We ran r2SCAN on Ba3Rh7Zn2 (R-3m) and found that its resistivity times mean free path along worst axis is 53.4 ×10⁻¹⁶ Ω m².

When IrPdSi (Pnma) is calculated with r2SCAN, the resistivity times mean free path along worst axis is 24.3 ×10⁻¹⁶ Ω m².

We ran r2SCAN on Zr3CN2 (Immm) and found that its resistivity times mean free path along worst axis is 12.1 ×10⁻¹⁶ Ω m².

We ran r2SCAN on NbS (Pnma) and found that its resistivity times mean free path along worst axis is 18.5 ×10⁻¹⁶ Ω m².

We ran r2SCAN on Mn2GaB2 (Cmmm) and found that its resistivity times mean free path along worst axis is 15.1 ×10⁻¹⁶ Ω m².

We ran r2SCAN on V5MnRu6 (Cmmm) and found that its resistivity times mean free path along worst axis is 14.2 ×10⁻¹⁶ Ω m² and its spin polarisation of current is -17 %.

When Ba2AgAu3Ge4 (P-4m2) is calculated with r2SCAN, the resistivity times mean free path along worst axis is 34.9 ×10⁻¹⁶ Ω m².

When CaNiZn11 (C2/m) is calculated with r2SCAN, the resistivity times mean free path along worst axis is 13.7 ×10⁻¹⁶ Ω m².

We ran r2SCAN on Mg4Pd2CuAu (R-3m) and found that its resistivity times mean free path along worst axis is 9.15 ×10⁻¹⁶ Ω m².

When CaCo2Si2N (I4/mmm) is calculated with r2SCAN, the resistivity times mean free path along worst axis is 26.7 ×10⁻¹⁶ Ω m² and the spin polarisation of current is 12 %.

We ran r2SCAN on ordered Sr0.2Ca0.8Sn3 (P4/mmm) and found that its resistivity times mean free path along worst axis is 23.7 ×10⁻¹⁶ Ω m².

When Ti3Ni2Rh2 (C2/m) is calculated with r2SCAN, the resistivity times mean free path along worst axis is 20.2 ×10⁻¹⁶ Ω m².

When H2I3 (Fdd2) is calculated with r2SCAN+rVV10, the resistivity times mean free path along worst axis is 75.1 ×10⁻¹⁶ Ω m².

When Ba2Pd6ZnBi (C2/m) is calculated with r2SCAN, the resistivity times mean free path along worst axis is 52.4 ×10⁻¹⁶ Ω m².

When GdRhSi3 (I4mm) is calculated with r2SCAN, the resistivity times mean free path along worst axis is 27.1 ×10⁻¹⁶ Ω m².

We ran r2SCAN on Ta3InC (Cmcm) and found that its resistivity times mean free path along worst axis is 24.2 ×10⁻¹⁶ Ω m².